wurtzite gallium nitride, complex of a calcium substitutional on gallium and a boron substitutional on gallium (Ca_{Ga}–B_{Ga}), charge -1, Cs symmetry, local vibrational mode: the 2nd highest of 8 found about its light atoms / PBEsol at r2SCAN's lattice (remark: the structure may be metastable in r2SCAN) / harmonic frequency ω: 877 1/cm